(10-10) Ba<sub>2</sub>SrS<sub>3</sub> surface [No. 164], 7.6 Å slab by DFT-LDA (remark: doubtful: it includes the strain energy of another functional's geometry) -> specific surface energy 0.98 J/m2
(100) PtAu<sub>3</sub>In<sub>2</sub> surface [No. 12], 19.0 Å slab by PET-OMAD-S (machine-learned potential) -> specific surface energy 1.06 J/m2
(100) BeHgS<sub>2</sub> surface [No. 33], 6.4 Å slab by DFT (r2SCAN) -> specific surface energy 0.33 J/m2
(10-10) Sc<sub>2</sub>Pd<sub>4</sub>ZnIn surface [No. 166], 5.2 Å slab by hybrid DFT (HSE06) (remark: doubtful: it includes the strain energy of another functional's geometry) -> specific surface energy 1.37 J/m2
(10-10) Y<sub>4</sub>PdZn<sub>2</sub>Al surface [No. 166], 5.7 Å slab by DFT (PBEsol) -> specific surface energy 1.31 J/m2
(010) Cu<sub>4</sub>ZnAl surface [No. 12], 5.2 Å slab by DFT (r2SCAN) -> specific surface energy 1.66 J/m2
(001) Rb<sub>2</sub>PdN<sub>2</sub>O<sub>4</sub>Cl<sub>2</sub> surface [No. 64], 11.6 Å slab by DFT (r2SCAN) -> specific surface energy 0.09 J/m2
(100) MgCd<sub>2</sub>Se<sub>3</sub> surface [No. 12], 11.8 Å slab by SevenNet-0+D3(BJ) (machine-learned potential) -> specific surface energy 0.80 J/m2
Fe8Sn [I4/mmm], (001) surface, 7.1 Å film by hybrid DFT (HSE06) (remark: doubtful: it includes the strain energy of another functional's geometry) -> specific surface energy -0.16 J/m2
(11-20) CuBiS<sub>2</sub> surface [No. 166], 10.4 Å slab by r2SCAN+rVV10 (remark: doubtful: it includes the strain energy of another functional's geometry) -> specific surface energy 0.46 J/m2
KTlCdSnTe4 [I222], (010) surface, 12.6 Å film by r2SCAN+SOC -> specific surface energy 0.18 J/m2
Na3BrI2 [Immm], (100) surface, 11.0 Å film by hybrid DFT (HSE06) -> specific surface energy 0.22 J/m2
(11-20) Co<sub>3</sub>PtNi<sub>2</sub> surface [No. 156], 3.8 Å slab by DFT (r2SCAN) -> specific surface energy 2.21 J/m2
(100) Co<sub>8</sub>Al surface [No. 139], 11.1 Å slab by SevenNet-l3i5 (machine-learned potential) -> specific surface energy 2.46 J/m2
(100) Mn<sub>2</sub>CrGeN surface [No. 140], 5.2 Å slab by MACE-MPA-0 (machine-learned potential) (remark: doubtful) -> specific surface energy 1.45 J/m2
(100) Ti<sub>2</sub>VO<sub>6</sub> surface [No. 58], 9.3 Å slab by CHGNet 0.3.0 (machine-learned potential) -> specific surface energy 0.52 J/m2
(010) MnFeGe surface [No. 59], 9.4 Å slab by mBEEF (remark: doubtful: it includes the strain energy of another functional's geometry) -> specific surface energy 1.72 J/m2
(110) Cd<sub>2</sub>ZnSSe<sub>2</sub> surface [No. 36], 18.6 Å slab by DFT-LDA (remark: doubtful: it includes the strain energy of another functional's geometry) -> specific surface energy 0.94 J/m2
(110) MnAlSi surface [No. 107], 4.2 Å slab by DFT (PBEsol) -> specific surface energy 1.87 J/m2
(001) W<sub>3</sub>GaAl<sub>3</sub>Ge<sub>2</sub> surface [No. 5], 6.7 Å slab by PET-OMat-S (machine-learned potential) -> specific surface energy 1.82 J/m2
Ir2PdGa3 [P4/mmm], (110) surface, 10.3 Å film by HISS (remark: doubtful: it includes the strain energy of another functional's geometry) -> specific surface energy 1.69 J/m2
(010) Pt<sub>2</sub>B surface [No. 70], 10.7 Å slab by rVV10 (remark: doubtful: it includes the strain energy of another functional's geometry) -> specific surface energy 1.58 J/m2
CdGeO<sub>3</sub> (cadmium metagermanate) [No. 15], (001) slab, 5.3 Å slab by MACE-MPA-0 (machine-learned potential) -> specific surface energy 0.71 J/m2
Ca5RhPd4 [P4/mmm], (110) surface, 9.9 Å film by DFT (r2SCAN) -> specific surface energy 0.88 J/m2